Calculated properties

Crystal & Symmetry & Theory & Volume per atom [Å³/atom] \\
\hline
Ca$_{2}$Ni$_{3}$O$_{8}$ & C2/m & r2SCAN+rVV10 & 11 \\